Relaxed structures from a DFT study of these cases:
- the etch step (*Ge)2(*GeF)SiF + F2(g) → (*Ge)(*GeF)SiF2 + *GeF (F2 breaking the Si-Ge back bond; Ge in place of three of the site's Si neighbours) on Si(100)-(2×1), with one F on each dimer atom
- the etch step F2(g) → F (on a further Si) + F (on the site's neighbour Ge and the site's own Si), with the surface's Ge-Si (the named bond) parted (the first reaction of F2 near the Si-Ge back bond of (*Ge)2(*GeF)SiF; Ge in place of three of the site's Si neighbours) on Si(100)-(2×1), with one F on each dimer atom

They can include metastable forms, forms that only their symmetry keeps from distorting, and reference structures, such as a clean host or a free molecule. Many lattices were held, and may come from another functional. Learned potentials proposed many of the starting structures, and made any amorphous part.

A slab (8 F, 3 Ge, 16 H and 53 Si atoms), relaxed in r2SCAN+rVV10 with the first 32 atoms held:
80
Lattice="10.8715 0 0 0 10.8715 0 0 0 27.5" pbc="T T F"
H 0.806 0.806 6.004
H 6.24 0.804 6
H 1.912 1.912 6.004
H 7.35 1.914 6
H 3.523 3.523 6.004
H 8.957 3.522 6
H 4.63 4.63 6.004
H 10.068 4.632 6
H 0.804 6.24 6
H 6.241 6.241 6.004
H 1.914 7.35 6
H 7.348 7.348 6.004
H 3.522 8.957 6
H 8.959 8.959 6.004
H 4.632 10.068 6
H 10.066 10.066 6.004
Si 0 0 6.927
Si 5.436 0 6.927
Si 2.718 2.718 6.927
Si 8.154 2.718 6.927
Si 0 5.436 6.927
Si 5.436 5.436 6.927
Si 2.718 8.154 6.927
Si 8.154 8.154 6.927
Si 4.077 1.359 8.286
Si 9.513 1.359 8.286
Si 1.359 4.077 8.286
Si 6.795 4.077 8.286
Si 4.077 6.795 8.286
Si 9.513 6.795 8.286
Si 1.359 9.513 8.286
Si 6.795 9.513 8.286
Si 8.132 0.021 9.642
Si 5.455 2.698 9.643
Si 10.853 2.738 9.638
Si 8.171 5.418 9.639
Si 2.703 5.45 9.645
Si 0.018 8.135 9.638
Si 5.416 8.173 9.638
Si 2.736 10.854 9.639
Si 1.357 1.361 10.926
Si 4.08 4.071 10.939
Si 6.793 6.796 10.926
Si 9.51 9.512 10.926
Si 6.794 1.359 11.071
Si 9.512 4.077 11.058
Si 1.359 6.794 11.059
Si 4.076 9.512 11.058
Si 10.867 0.002 12.249
Si 2.721 2.704 12.257
Si 5.451 5.428 12.255
Si 8.149 8.156 12.252
Si 10.856 5.451 12.441
Si 2.703 8.167 12.442
Si 8.164 2.717 12.456
Si 5.437 10.859 12.456
Si 9.565 1.295 13.723
Si 3.996 1.369 13.713
Si 6.781 4.154 13.717
Si 9.458 6.859 13.715
Si 6.859 9.461 13.728
Si 1.291 9.564 13.712
Ge 1.389 4.024 13.766
Ge 4.136 6.763 13.763
Si 2.205 0.471 14.938
Ge 4.937 3.208 14.919
Si 7.68 5.944 14.941
Si 10.367 8.657 14.921
Si 8.658 10.369 14.928
Si 0.483 2.167 14.96
Si 3.206 4.95 14.994
Si 5.987 7.669 14.963
F 2.607 0.061 16.433
F 8.092 5.54 16.435
F 10.764 8.26 16.422
F 8.274 10.757 16.434
F 0.092 2.542 16.467
F 5.402 2.741 16.542
F 2.828 5.333 16.498
F 5.606 8.057 16.469

A slab (10 F, 3 Ge, 16 H and 53 Si atoms), relaxed in r2SCAN+rVV10 with the first 32 atoms held:
82
Lattice="10.8715 0 0 0 10.8715 0 0 0 27.5" pbc="T T F"
H 0.806 0.806 6.004
H 6.24 0.804 6
H 1.912 1.912 6.004
H 7.35 1.914 6
H 3.523 3.523 6.004
H 8.957 3.522 6
H 4.63 4.63 6.004
H 10.068 4.632 6
H 0.804 6.24 6
H 6.241 6.241 6.004
H 1.914 7.35 6
H 7.348 7.348 6.004
H 3.522 8.957 6
H 8.959 8.959 6.004
H 4.632 10.068 6
H 10.066 10.066 6.004
Si 0 0 6.927
Si 5.436 0 6.927
Si 2.718 2.718 6.927
Si 8.154 2.718 6.927
Si 0 5.436 6.927
Si 5.436 5.436 6.927
Si 2.718 8.154 6.927
Si 8.154 8.154 6.927
Si 4.077 1.359 8.286
Si 9.513 1.359 8.286
Si 1.359 4.077 8.286
Si 6.795 4.077 8.286
Si 4.077 6.795 8.286
Si 9.513 6.795 8.286
Si 1.359 9.513 8.286
Si 6.795 9.513 8.286
Si 2.715 0.005 9.636
Si 5.461 2.69 9.629
Si 8.18 5.411 9.642
Si 2.698 5.463 9.638
Si 0.003 8.15 9.637
Si 5.408 8.169 9.632
Si 8.153 0.011 9.656
Si 10.864 2.72 9.658
Si 4.056 4.046 10.901
Si 6.793 6.8 10.921
Si 1.314 1.304 10.983
Si 1.352 6.815 11.043
Si 4.072 9.53 11.029
Si 9.563 9.548 10.97
Si 6.804 1.368 11.062
Si 9.53 4.083 11.072
Si 2.721 2.688 12.232
Si 5.469 5.335 12.222
Si 8.163 8.163 12.227
Si 2.623 8.257 12.419
Si 0.135 10.72 12.413
Si 5.436 10.861 12.425
Si 8.179 2.714 12.462
Si -0.001 5.487 12.452
Ge 4.386 7.038 13.451
Si 3.977 1.337 13.678
Si 9.607 1.277 13.665
Ge 1.406 4.019 13.736
Si 6.788 4.145 13.746
Si 9.463 6.896 13.71
Si 6.92 9.528 13.683
Si 1.54 9.33 14.241
Si 0.456 2.184 14.932
Si 7.706 5.962 14.94
Si 6.093 7.755 14.943
Si 8.682 10.431 14.927
Si 2.209 0.553 15.019
Ge 5.021 3.057 14.953
Si 10.306 8.67 15.012
Si 3.09 4.481 15.349
F 3.546 6.058 15.275
F 2.43 8.477 15.373
F 0.025 2.637 16.406
F 8.09 5.551 16.436
F 5.528 8.085 16.395
F 8.211 10.823 16.406
F 2.721 0.481 16.539
F 5.633 2.474 16.486
F 10.387 8.17 16.538
F 2.568 4.326 16.832

A slab (10 F, 3 Ge, 16 H and 53 Si atoms), relaxed in r2SCAN+rVV10 with the first 32 atoms held:
82
Lattice="10.8715 0 0 0 10.8715 0 0 0 27.5" pbc="T T F"
H 0.806 0.806 6.004
H 6.24 0.804 6
H 1.912 1.912 6.004
H 7.35 1.914 6
H 3.523 3.523 6.004
H 8.957 3.522 6
H 4.63 4.63 6.004
H 10.068 4.632 6
H 0.804 6.24 6
H 6.241 6.241 6.004
H 1.914 7.35 6
H 7.348 7.348 6.004
H 3.522 8.957 6
H 8.959 8.959 6.004
H 4.632 10.068 6
H 10.066 10.066 6.004
Si 0 0 6.927
Si 5.436 0 6.927
Si 2.718 2.718 6.927
Si 8.154 2.718 6.927
Si 0 5.436 6.927
Si 5.436 5.436 6.927
Si 2.718 8.154 6.927
Si 8.154 8.154 6.927
Si 4.077 1.359 8.286
Si 9.513 1.359 8.286
Si 1.359 4.077 8.286
Si 6.795 4.077 8.286
Si 4.077 6.795 8.286
Si 9.513 6.795 8.286
Si 1.359 9.513 8.286
Si 6.795 9.513 8.286
Si 8.134 0.02 9.641
Si 5.454 2.701 9.644
Si 10.854 2.735 9.639
Si 8.169 5.419 9.638
Si 2.706 5.451 9.646
Si 0.024 8.134 9.639
Si 5.411 8.174 9.639
Si 2.734 10.854 9.64
Si 1.357 1.357 10.932
Si 4.082 4.076 10.945
Si 6.785 6.794 10.923
Si 9.518 9.515 10.922
Si 6.791 1.357 11.067
Si 9.513 4.078 11.053
Si 1.37 6.799 11.062
Si 4.066 9.508 11.062
Si 8.149 8.157 12.233
Si 2.724 2.703 12.257
Si 5.445 5.438 12.269
Si 0.003 10.866 12.262
Si 8.164 2.716 12.445
Si 10.866 5.451 12.429
Si 5.427 10.86 12.448
Si 2.704 8.168 12.469
Si 9.565 1.304 13.716
Si 3.992 1.365 13.717
Si 6.781 4.144 13.709
Si 9.461 6.858 13.687
Si 6.857 9.463 13.701
Ge 1.394 4.029 13.761
Ge 4.145 6.773 13.805
Si 1.285 9.558 13.752
Ge 4.941 3.202 14.919
Si 7.705 5.926 14.918
Si 10.317 8.662 14.913
Si 8.636 10.386 14.906
Si 2.198 0.484 14.953
Si 0.479 2.18 14.957
Si 3.209 4.941 15.005
Si 6.04 7.662 14.957
F 8.126 5.533 16.412
F 10.583 8.257 16.446
F 8.248 10.761 16.413
F 2.601 0.123 16.46
F 0.082 2.562 16.46
F 5.413 2.736 16.541
F 2.821 5.279 16.517
F 5.796 8.059 16.494
F 2.042 8.131 16.778
F 3.453 8.171 16.81

A slab (10 F, 3 Ge, 16 H and 53 Si atoms), relaxed in r2SCAN+rVV10 with the first 32 atoms held:
82
Lattice="10.8715 0 0 0 10.8715 0 0 0 27.5" pbc="T T F"
H 0.806 0.806 6.004
H 6.24 0.804 6
H 1.912 1.912 6.004
H 7.35 1.914 6
H 3.523 3.523 6.004
H 8.957 3.522 6
H 4.63 4.63 6.004
H 10.068 4.632 6
H 0.804 6.24 6
H 6.241 6.241 6.004
H 1.914 7.35 6
H 7.348 7.348 6.004
H 3.522 8.957 6
H 8.959 8.959 6.004
H 4.632 10.068 6
H 10.066 10.066 6.004
Si 0 0 6.927
Si 5.436 0 6.927
Si 2.718 2.718 6.927
Si 8.154 2.718 6.927
Si 0 5.436 6.927
Si 5.436 5.436 6.927
Si 2.718 8.154 6.927
Si 8.154 8.154 6.927
Si 4.077 1.359 8.286
Si 9.513 1.359 8.286
Si 1.359 4.077 8.286
Si 6.795 4.077 8.286
Si 4.077 6.795 8.286
Si 9.513 6.795 8.286
Si 1.359 9.513 8.286
Si 6.795 9.513 8.286
Si 8.137 0.019 9.644
Si 5.455 2.699 9.642
Si 10.854 2.736 9.637
Si 8.168 5.419 9.64
Si 2.702 5.456 9.646
Si 0.02 8.136 9.639
Si 5.415 8.17 9.64
Si 2.738 10.848 9.64
Si 1.356 1.353 10.922
Si 4.084 4.079 10.936
Si 6.79 6.795 10.933
Si 9.516 9.512 10.932
Si 6.792 1.357 11.066
Si 9.514 4.079 11.053
Si 1.364 6.805 11.064
Si 4.072 9.5 11.064
Si 2.723 2.703 12.236
Si 5.444 5.433 12.269
Si 8.151 8.156 12.255
Si 0.008 10.866 12.263
Si 8.165 2.716 12.443
Si 10.856 5.46 12.432
Si 5.437 10.849 12.447
Si 2.705 8.165 12.473
Si 9.555 1.292 13.712
Si 4 1.369 13.687
Ge 1.387 4.024 13.736
Si 6.794 4.154 13.71
Si 9.466 6.865 13.717
Si 6.854 9.455 13.728
Ge 4.128 6.749 13.806
Si 1.304 9.572 13.756
Si 2.2 0.529 14.932
Si 0.463 2.191 14.934
Ge 4.962 3.185 14.899
Si 7.691 5.942 14.941
Si 10.361 8.663 14.937
Si 8.65 10.372 14.926
Si 3.212 4.887 14.987
Si 5.995 7.663 14.976
F 0.078 2.572 16.441
F 8.101 5.533 16.434
F 10.717 8.263 16.447
F 8.264 10.766 16.43
F 2.607 0.279 16.465
F 5.411 2.709 16.524
F 2.824 5.112 16.525
F 5.648 8.057 16.489
F 2.716 7.435 16.834
F 2.744 8.847 16.793

A slab (10 F, 3 Ge, 16 H and 53 Si atoms), relaxed in r2SCAN+rVV10 with the first 32 atoms held:
82
Lattice="10.8715 0 0 0 10.8715 0 0 0 27.5" pbc="T T F"
H 0.806 0.806 6.004
H 6.24 0.804 6
H 1.912 1.912 6.004
H 7.35 1.914 6
H 3.523 3.523 6.004
H 8.957 3.522 6
H 4.63 4.63 6.004
H 10.068 4.632 6
H 0.804 6.24 6
H 6.241 6.241 6.004
H 1.914 7.35 6
H 7.348 7.348 6.004
H 3.522 8.957 6
H 8.959 8.959 6.004
H 4.632 10.068 6
H 10.066 10.066 6.004
Si 0 0 6.927
Si 5.436 0 6.927
Si 2.718 2.718 6.927
Si 8.154 2.718 6.927
Si 0 5.436 6.927
Si 5.436 5.436 6.927
Si 2.718 8.154 6.927
Si 8.154 8.154 6.927
Si 4.077 1.359 8.286
Si 9.513 1.359 8.286
Si 1.359 4.077 8.286
Si 6.795 4.077 8.286
Si 4.077 6.795 8.286
Si 9.513 6.795 8.286
Si 1.359 9.513 8.286
Si 6.795 9.513 8.286
Si 8.131 0.022 9.642
Si 5.455 2.697 9.645
Si 10.852 2.739 9.639
Si 2.704 5.448 9.646
Si 8.173 5.417 9.639
Si 0.019 8.133 9.639
Si 5.415 8.173 9.639
Si 2.736 10.857 9.639
Si 1.358 1.364 10.928
Si 4.08 4.069 10.942
Si 6.794 6.795 10.923
Si 9.509 9.512 10.922
Si 6.794 1.36 11.075
Si 9.511 4.076 11.062
Si 1.359 6.79 11.059
Si 4.077 9.517 11.058
Si 10.865 0.003 12.243
Si 8.148 8.157 12.25
Si 2.722 2.703 12.266
Si 5.456 5.425 12.251
Si 10.858 5.445 12.446
Si 2.704 8.168 12.434
Si 8.164 2.717 12.464
Si 5.435 10.864 12.463
Si 9.571 1.294 13.726
Si 3.996 1.373 13.728
Si 6.775 4.151 13.725
Ge 4.142 6.768 13.747
Si 9.456 6.857 13.711
Si 6.86 9.462 13.727
Si 1.289 9.562 13.7
Ge 1.388 4.019 13.78
Si 2.209 0.453 14.94
Ge 4.93 3.217 14.943
Si 7.679 5.946 14.94
Si 10.369 8.652 14.914
Si 8.663 10.367 14.926
Si 0.489 2.157 14.978
Si 3.204 4.973 14.988
Si 5.986 7.671 14.96
F 8.091 5.547 16.435
F 10.77 8.247 16.412
F 8.277 10.751 16.433
F 2.619 10.852 16.414
F 0.074 2.525 16.479
F 2.815 5.434 16.472
F 5.599 8.058 16.465
F 5.416 2.744 16.558
F 2.678 3.321 17.712
F 2.709 2.049 18.306

A slab (10 F, 3 Ge, 16 H and 53 Si atoms), relaxed in r2SCAN+rVV10 with the first 32 atoms held:
82
Lattice="10.8715 0 0 0 10.8715 0 0 0 27.5" pbc="T T F"
H 0.806 0.806 6.004
H 6.24 0.804 6
H 1.912 1.912 6.004
H 7.35 1.914 6
H 3.523 3.523 6.004
H 8.957 3.522 6
H 4.63 4.63 6.004
H 10.068 4.632 6
H 0.804 6.24 6
H 6.241 6.241 6.004
H 1.914 7.35 6
H 7.348 7.348 6.004
H 3.522 8.957 6
H 8.959 8.959 6.004
H 4.632 10.068 6
H 10.066 10.066 6.004
Si 0 0 6.927
Si 5.436 0 6.927
Si 2.718 2.718 6.927
Si 8.154 2.718 6.927
Si 0 5.436 6.927
Si 5.436 5.436 6.927
Si 2.718 8.154 6.927
Si 8.154 8.154 6.927
Si 4.077 1.359 8.286
Si 9.513 1.359 8.286
Si 1.359 4.077 8.286
Si 6.795 4.077 8.286
Si 4.077 6.795 8.286
Si 9.513 6.795 8.286
Si 1.359 9.513 8.286
Si 6.795 9.513 8.286
Si 8.131 0.022 9.641
Si 5.455 2.698 9.645
Si 10.853 2.739 9.639
Si 2.704 5.448 9.645
Si 8.173 5.417 9.639
Si 0.019 8.133 9.639
Si 5.416 8.173 9.639
Si 2.736 10.857 9.639
Si 1.359 1.365 10.928
Si 4.079 4.07 10.942
Si 6.794 6.796 10.925
Si 9.509 9.512 10.922
Si 6.794 1.36 11.074
Si 9.511 4.076 11.062
Si 1.359 6.79 11.059
Si 4.077 9.516 11.059
Si 10.865 0.004 12.242
Si 2.722 2.704 12.266
Si 5.455 5.426 12.253
Si 8.149 8.157 12.251
Si 10.858 5.446 12.447
Si 2.705 8.167 12.434
Si 8.164 2.717 12.462
Si 5.436 10.864 12.462
Si 9.571 1.295 13.724
Si 3.998 1.374 13.727
Si 6.776 4.152 13.725
Si 9.458 6.858 13.713
Si 6.861 9.463 13.727
Si 1.289 9.563 13.698
Ge 1.389 4.02 13.782
Ge 4.141 6.767 13.752
Si 2.208 0.455 14.936
Ge 4.933 3.216 14.944
Si 7.68 5.946 14.941
Si 10.37 8.656 14.914
Si 8.663 10.369 14.925
Si 0.488 2.157 14.975
Si 3.206 4.968 14.993
Si 5.988 7.671 14.961
F 8.091 5.547 16.436
F 10.773 8.26 16.414
F 8.281 10.755 16.432
F 2.615 10.857 16.412
F 0.075 2.519 16.479
F 2.818 5.417 16.48
F 5.602 8.059 16.466
F 5.423 2.742 16.557
F 2.702 3.285 17.706
F 2.759 2.024 18.322

A slab (10 F, 3 Ge, 16 H and 53 Si atoms), relaxed in r2SCAN+rVV10 with the first 32 atoms held:
82
Lattice="10.8715 0 0 0 10.8715 0 0 0 27.5" pbc="T T F"
H 0.806 0.806 6.004
H 6.24 0.804 6
H 1.912 1.912 6.004
H 7.35 1.914 6
H 3.523 3.523 6.004
H 8.957 3.522 6
H 4.63 4.63 6.004
H 10.068 4.632 6
H 0.804 6.24 6
H 6.241 6.241 6.004
H 1.914 7.35 6
H 7.348 7.348 6.004
H 3.522 8.957 6
H 8.959 8.959 6.004
H 4.632 10.068 6
H 10.066 10.066 6.004
Si 0 0 6.927
Si 5.436 0 6.927
Si 2.718 2.718 6.927
Si 8.154 2.718 6.927
Si 0 5.436 6.927
Si 5.436 5.436 6.927
Si 2.718 8.154 6.927
Si 8.154 8.154 6.927
Si 4.077 1.359 8.286
Si 9.513 1.359 8.286
Si 1.359 4.077 8.286
Si 6.795 4.077 8.286
Si 4.077 6.795 8.286
Si 9.513 6.795 8.286
Si 1.359 9.513 8.286
Si 6.795 9.513 8.286
Si 8.136 0.017 9.646
Si 5.458 2.695 9.646
Si 10.861 2.734 9.639
Si 2.701 5.449 9.643
Si 8.167 5.418 9.637
Si 0.013 8.14 9.642
Si 5.418 8.167 9.635
Si 2.73 10.868 9.638
Si 4.069 4.06 10.939
Si 6.792 6.793 10.935
Si 9.52 9.524 10.941
Si 1.356 1.361 10.95
Si 9.511 4.073 11.041
Si 4.073 9.517 11.032
Si 6.807 1.369 11.075
Si 1.356 6.791 11.051
Si 10.853 0.028 12.282
Si 2.698 2.741 12.291
Si 5.43 5.416 12.254
Si 8.144 8.164 12.255
Si 10.844 5.445 12.426
Si 2.701 8.183 12.409
Si 5.445 10.846 12.432
Si 8.246 2.663 12.462
Si 3.895 1.27 13.681
Si 6.877 4.192 13.652
Ge 4.164 6.822 13.728
Si 9.458 6.863 13.711
Si 1.28 9.545 13.699
Si 6.886 9.492 13.736
Si 9.714 1.377 13.825
Ge 1.297 3.992 13.794
Ge 5.353 2.776 14.803
Si 10.352 8.667 14.913
Si 8.694 10.436 14.906
Si 2.164 0.381 15.023
Si 2.889 5.282 14.982
Si 7.689 5.974 14.959
Si 6.002 7.707 14.964
Si 0.665 2.259 15.379
F 4.075 4.238 15.588
F 2.319 5.933 16.306
F 5.877 2.288 16.37
F 1.838 2.865 16.395
F 10.75 8.276 16.416
F 2.77 10.712 16.404
F 8.27 10.745 16.421
F 10.38 2.349 16.496
F 8.068 5.54 16.451
F 5.586 8.056 16.469

A slab (10 F, 3 Ge, 16 H and 53 Si atoms), relaxed in r2SCAN+rVV10 with the first 32 atoms held:
82
Lattice="10.8715 0 0 0 10.8715 0 0 0 22.5" pbc="T T F"
H 0.806 0.806 6.004
H 6.24 0.804 6
H 1.912 1.912 6.004
H 7.35 1.914 6
H 3.523 3.523 6.004
H 8.957 3.522 6
H 4.63 4.63 6.004
H 10.068 4.632 6
H 0.804 6.24 6
H 6.241 6.241 6.004
H 1.914 7.35 6
H 7.348 7.348 6.004
H 3.522 8.957 6
H 8.959 8.959 6.004
H 4.632 10.068 6
H 10.066 10.066 6.004
Si 0 0 6.927
Si 5.436 0 6.927
Si 2.718 2.718 6.927
Si 8.154 2.718 6.927
Si 0 5.436 6.927
Si 5.436 5.436 6.927
Si 2.718 8.154 6.927
Si 8.154 8.154 6.927
Si 4.077 1.359 8.286
Si 9.513 1.359 8.286
Si 1.359 4.077 8.286
Si 6.795 4.077 8.286
Si 4.077 6.795 8.286
Si 9.513 6.795 8.286
Si 1.359 9.513 8.286
Si 6.795 9.513 8.286
Si 8.131 0.025 9.644
Si 5.455 2.71 9.645
Si 10.855 2.734 9.632
Si 8.145 5.43 9.631
Si 2.708 5.45 9.644
Si 0.032 8.133 9.638
Si 5.415 8.169 9.649
Si 2.746 10.834 9.645
Si 1.364 1.35 10.913
Si 9.524 9.515 10.911
Si 4.106 4.106 10.951
Si 9.475 4.066 11.014
Si 6.776 6.792 10.954
Si 6.786 1.37 11.071
Si 1.384 6.799 11.066
Si 4.073 9.486 11.092
Si 2.763 2.693 12.218
Si 8.163 8.168 12.233
Si 0.014 10.864 12.246
Si 5.447 5.442 12.333
Si 10.791 5.477 12.359
Si 5.425 0.008 12.458
Si 8.155 2.729 12.458
Si 2.733 8.117 12.52
Ge 1.18 3.859 13.555
Si 9.552 1.275 13.697
Si 3.982 1.389 13.734
Si 9.457 6.865 13.701
Si 6.903 9.513 13.682
Si 1.299 9.552 13.72
Si 6.791 4.149 13.759
Ge 4.215 6.786 13.912
F 2.121 4.918 14.723
Si 10.37 8.653 14.913
Si 8.672 10.37 14.918
Si 2.199 0.458 14.951
Si 0.437 2.103 14.973
Ge 5.016 3.115 15.026
Si 7.705 5.969 14.961
Si 6.098 7.772 14.966
Si 3.935 5.186 15.726
F 2.614 0.064 16.444
F 5.729 2.334 16.428
F 0.064 2.596 16.444
F 8.195 5.573 16.429
F 5.745 8.294 16.437
F 10.761 8.254 16.414
F 8.293 10.763 16.421
F 5.289 5.602 16.541
F 2.917 5.265 16.937
